- gaseous AsCl2(hmds)⁺, doublet, cation of: (bis(trimethylsilyl)amino)dichloroarsine: ωB97X-D3(BJ) zero-point energy 6.359 eV
- amorphous indium gallium zinc oxide with an atomic ratio of In:Ga:Zn = 2:1:2, In atom (bonded to 5 O; 3.41 Å from the defect) at an O vacancy (charge 0; the missing O was bonded to 2 Ga and 1 Zn; nearest metals Ga at 1.3 Å, Zn at 1.9 Å, Ga at 2.7 Å, Zn at 2.8 Å and In at 3.4 Å): HSE06 on r2SCAN geometries (remark: such values missed their lab check, which had only other elements; a learned potential made the glass; includes a lasting rearrangement of the glass) quadrupole coupling C_Q of ¹¹⁵In 133 MHz
- diffusion of tin in bulk rhodium: r2SCAN meta-GGA (remark: this method missed its lab check) activation energy including any defect formation 3.42 eV
- cubic In2O3, In-site Al paired with In-site Mo, charge +1, spin 1, on the In site with 6 O at a mean 2.18 Å and the In site with 6 O at a mean 2.19 Å, about C1 symmetry, nucleus: Mo with 6 O at 2.01 to 2.17 Å, part of the defect and with the most spin: r2SCAN on HSE06 geometries (remark: transition-metal guests' couplings missed their lab check; the orbital term is left out, and may be large) isotropic ⁹⁵Mo hyperfine coupling a 74.7 MHz, axial ⁹⁵Mo hyperfine coupling b (A∥ = a + 2b) -9.21 MHz
- hexagonal La2O3 [P-3m1], C on O's site, net spin 1 μB at charge -1 and 0 μB at charge -2: HSE06 + one-dimensional multiphonon theory (remark: other routes probably dominate; depends on where the coupling is taken; such values missed their lab check badly, and real capture can be far faster) direct multiphonon capture cross-section at 300 K (electron capture at charge -1) 1.2e-22 cm², direct multiphonon capture cross-section at 150 K (electron capture at charge -1) 1e-23 cm², direct multiphonon capture cross-section at 450 K (electron capture at charge -1) 6.4e-22 cm², direct multiphonon capture coefficient at 300 K (electron capture at charge -1) 1.3e-15 cm³/s, activation energy of the capture cross-section near 300 K (electron capture at charge -1) 0.11 eV
- reaction SiH2I2* → SiH2I* + I* on Si-terminated NiSi2(111) precovered with 1.7 PF3 per nm², lateral cell area: 1.15 nm²: r2SCAN+rVV10//rev-vdW-DF2 (remark: not checked against measurements; an adsorbed state may be short-lived) reaction energy (each species adsorbed separately) -1.39 eV
- reaction EtCpH* → (EtCp)* + H* on Ni/Si-terminated NiSi(111) precovered with 1.9 (EtCp) per nm², 1.54 nm² cell, EtCpH: 1-ethylcyclopentadiene: r2SCAN+rVV10//rev-vdW-DF2 (remark: the same calculation in rev-vdW-DF2 missed its lab check on clean surfaces' barriers) activation barrier from the adsorbed reactant 0.67 eV, reverse activation barrier from the separately adsorbed products 1.26 eV
- amorphous In-Ga-Zn oxide (In:Ga:Zn = 2:1:3), Zn atom (bonded to 4 O; 3.26 Å from the defect) at interstitial H (charge +1; as a hydroxyl; nearest metals Zn at 2.4 Å, Ga at 2.4 Å, In at 2.4 Å, Zn at 2.6 Å and In at 2.7 Å): HSE06 on r2SCAN geometries (remark: such values missed their lab check; a learned potential made the glass; includes a lasting rearrangement of the glass) quadrupole coupling C_Q of ⁶⁷Zn 9.8 MHz